We ran HSE03 on trigonal beryllium sulfide BeS (P-3m1, no. 164) (remark: doubtful: it includes the strain energy of another functional's geometry) and found that its energy relative to wurtzite is 109.7 meV per atom.